DFT results

Calculations on tetragonal Cd2K2CsCl7 (I4/mmm) with r2SCAN+rVV10 yield an avg. Bader charge (Cs) of 0.88 e, an avg. Bader charge (K) of 0.89 e, an avg. Bader charge (Cd) of 1.23 e and an avg. Bader charge (Cl) of -0.73 e.

With r2SCAN, we obtain for CaB2S4 (R-3) an avg. Bader charge (Ca) of 1.60 e, an avg. Bader charge (B) of 1.79 e and an avg. Bader charge (S) of -1.30 e.

Calculations on monoclinic diyttrium tritelluride (C2/c) with r2SCAN+rVV10 yield an avg. Bader charge (Y) of 1.86 e and an avg. Bader charge (Te) of -1.24 e.

With r2SCAN, we obtain for cubic Ta4AlS8 (F-43m) an avg. Bader charge (Al) of 2.33 e, an avg. Bader charge (Ta) of 1.73 e and an avg. Bader charge (S) of -1.16 e.

Calculations on tetragonal Rh2RuY4 (I4/mmm) with r2SCAN yield an avg. Bader charge (Y) of 1.49 e, an avg. Bader charge (Ru) of -1.98 e and an avg. Bader charge (Rh) of -1.99 e.

Calculations on orthorhombic Ru6Hf5Mg (Immm) with r2SCAN yield an avg. Bader charge (Mg) of 1.59 e, an avg. Bader charge (Hf) of 1.55 e and an avg. Bader charge (Ru) of -1.56 e.

With r2SCAN+rVV10, we obtain for Ag3HfS4 (P-43m) an avg. Bader charge (Ag) of 0.40 e, an avg. Bader charge (Hf) of 1.98 e and an avg. Bader charge (S) of -0.80 e.

Calculations on hexagonal Sc3BiN2 (P63/mmc) with r2SCAN yield an avg. Bader charge (Bi) of -0.98 e, an avg. Bader charge (Sc) of 1.66 e and an avg. Bader charge (N) of -2.00 e.

With r2SCAN, we obtain for orthorhombic AmP2O7 (Pca21) an avg. Bader charge (Am) of 2.62 e, an avg. Bader charge (P) of 3.90 e and an avg. Bader charge (O) of -1.49 e.

With r2SCAN, we obtain for ZrSnO4 (I41/a) an avg. Bader charge (Zr) of 2.73 e, an avg. Bader charge (Sn) of 2.55 e and an avg. Bader charge (O) of -1.32 e.

With r2SCAN+U, we obtain for Cu3MgCr4O12 (Im-3) an avg. Bader charge (Cu) of 1.25 e, an avg. Bader charge (Mg) of 1.80 e, an avg. Bader charge (Cr) of 1.99 e and an avg. Bader charge (O) of -1.13 e.

Calculations on Y4NiAl (F-43m) with r2SCAN yield an avg. Bader charge (Y) of 1.10 e, an avg. Bader charge (Ni) of -2.47 e and an avg. Bader charge (Al) of -1.63 e.

Calculations on Cu2Fe3Ti(PO4)6 (P1) with r2SCAN+U yield an avg. Bader charge (Cu) of 1.38 e, an avg. Bader charge (Fe) of 2.07 e, an avg. Bader charge (Ti) of 2.49 e, an avg. Bader charge (P) of 3.90 e and an avg. Bader charge (O) of -1.45 e.

With r2SCAN, we obtain for tetragonal AgMgLa2 (P4/mmm) an avg. Bader charge (La) of 0.97 e, an avg. Bader charge (Mg) of -0.50 e and an avg. Bader charge (Ag) of -1.44 e.

Calculations on cubic NbInRa2O6 (Fm-3m) with r2SCAN yield an avg. Bader charge (Ra) of 1.63 e, an avg. Bader charge (In) of 1.96 e, an avg. Bader charge (Nb) of 2.83 e and an avg. Bader charge (O) of -1.34 e.

With r2SCAN+U+rVV10, we obtain for beta-CrTl4I6 an avg. Bader charge (Tl) of 0.60 e, an avg. Bader charge (Cr) of 1.12 e and an avg. Bader charge (I) of -0.58 e.